We ran r²SCAN+rVV10 on the reaction F* + HfCp(NMe2)3 → NMe2* + Hf(C5H5)F(NMe2)2 (HfCp(NMe2)3 = (cyclopentadienyl)tris(dimethylamido)hafnium) on amorphous Si3N4 with 4.3 F and 4.3 NH per nm² (1.16 nm² cell) (remark: its edge-sharing tetrahedra may be unusually reactive; one patch of a glass that a learned potential made; the product isn't quite the equation's; the slab has a lower form) and found that its length of the new N-Si bond in the product is 1.70 Å.
When the reaction F* + SiMe3(NMe2) → NMe2* + SiMe3F (SiMe3(NMe2) = (dimethylamino)trimethylsilane) on amorphous SiO<sub>2</sub> surface with 4.1 F atoms per nm² (1.45 nm² cell) is calculated with r²SCAN+rVV10 (remark: one patch of a glass that a learned potential made; the slab has a lower form), the length of the new N-Si bond in the product is 1.67 Å.